Crystal & Space group & Method & Mean atomic volume [Å^3/atom] \\
\hline
Nb2TaVGe2 & Immm, #71 & HSEsol+SOC & 15.8 \\